Calculated properties

Formula & Case & Functional & Remark & Transition-state destabilisation relative to the clean surface, both energies referenced to the gas (positive = less stable) [eV] \\
\hline
reaction Ru(CH2CHCHCH2)(PhEt)* → Ru(CH2CHCHCH)(PhEt)* + H* on Ru(0001) precovered with 0.6 PhEt per nm² & 1.59 nm² cell, PhEt: ethylbenzene & rev-vdW-DF2 & this method missed its lab check on clean surfaces' barriers; it binds differently on the clean surface & 0.46 \\
the reaction HCOOH* → HCOO* + H* on Mo(110) precovered with 1.7 PhEt per nm² & 1.75 nm² cell, PhEt: ethylbenzene & rev-vdW-DF2 & this method missed its lab check on clean surfaces' barriers; the search may have missed a lower arrangement of the layer; the clean surface's cell may differ in width & -0.05 \\